Relaxed structures from a DFT study of the recoil ejection of O from the surface of initially bare Al(110), then modified (added O: 26.7 per nm²)

They can include metastable forms, forms that only their symmetry keeps from distorting, and reference structures, such as a clean host or a free molecule. Many lattices were held, and may come from another functional. Learned potentials proposed many of the starting structures, and made any amorphous part.

A slab (64 Al and 24 O atoms), relaxed in r2SCAN with the first 24 atoms held:
88
Lattice="11.281 0 0 0 7.9769 0 0 0 27.7" pbc="T T F"
Al 1.41 1.994 2
Al 4.23 1.994 2
Al 7.051 1.994 2
Al 9.871 1.994 2
Al 1.41 5.983 2
Al 4.23 5.983 2
Al 7.051 5.983 2
Al 9.871 5.983 2
Al 0 0 3.41
Al 2.82 0 3.41
Al 5.641 0 3.41
Al 8.461 0 3.41
Al 0 3.988 3.41
Al 2.82 3.988 3.41
Al 5.641 3.988 3.41
Al 8.461 3.988 3.41
Al 1.41 1.994 4.82
Al 4.23 1.994 4.82
Al 7.051 1.994 4.82
Al 9.871 1.994 4.82
Al 1.41 5.983 4.82
Al 4.23 5.983 4.82
Al 7.051 5.983 4.82
Al 9.871 5.983 4.82
Al 2.838 3.985 6.22
Al 5.653 7.932 6.229
Al 2.806 7.969 6.206
Al 8.448 7.969 6.23
Al 5.653 4.009 6.274
Al 8.434 3.975 6.271
Al 11.274 3.997 6.281
Al 11.272 7.955 6.287
Al 1.392 1.994 7.65
Al 4.251 1.96 7.62
Al 7.031 1.964 7.717
Al 9.908 2 7.684
Al 1.481 5.954 7.702
Al 9.814 5.963 7.688
Al 4.271 6.008 7.756
Al 7.03 5.992 7.814
Al 2.982 3.99 8.944
Al 2.804 0.036 8.981
Al 8.483 0.051 9.034
Al 8.375 3.968 9.037
Al 5.615 7.96 9.14
Al 0.01 7.362 9.455
Al 0.088 4.506 9.583
Al 5.614 4.967 9.945
Al 1.237 1.84 10.219
Al 7.039 2.028 10.602
O 2.684 0.841 10.696
O 11.252 5.976 10.687
O 11.278 0.643 10.813
O 8.374 0.793 10.755
O 5.602 0.886 10.769
O 0.397 3.279 10.907
Al 4.109 0.818 11.716
Al 9.809 0.832 11.732
Al 5.281 3.502 12.157
O 6.943 2.788 12.298
Al 5.562 6.179 12.425
Al 11.131 6.257 12.415
Al 11.144 3.386 12.573
O 4.067 2.301 12.669
O 9.789 2.274 12.725
O 4.195 7.324 12.704
O 9.845 7.428 12.819
O 10.319 4.843 13.084
O 4.933 4.752 13.347
O 1.367 6.162 13.271
O 1.349 3.376 13.458
O 7.026 6.336 13.457
Al 8.18 2.49 13.569
Al 2.733 7.158 13.802
Al 2.741 2.381 13.917
Al 8.42 7.381 13.928
O 2.28 0.775 14.078
O 7.904 0.968 14.233
O 8.387 3.849 14.665
Al 1.664 4.781 14.685
Al 9.914 4.879 14.856
Al 7.28 5.252 14.935
Al 4.378 4.8 15.085
O 3.071 5.995 15.067
O 3.14 3.549 15.155
O 8.807 6.228 15.222
O 0.168 4.761 15.564
O 5.886 4.994 15.856
